Compound	Space group	System	Theory	d_min(As–Cd), q = 0 [Å]	Distance of the As atom from the lattice site, charge 0 [Å]	d_min(As–Cd), q = -1 [Å]	Distance of the As atom from the lattice site, charge -1 [Å]
zinc-blende CdS	F-43m	As on S's site	DD-RSH-CAM	2.58	0.08	2.53	0.01